First-principles data

SrPt2InSb (space group P21/m), (010) surface, 9.0 Å film by r2SCAN+SOC → work function φ 3.85 eV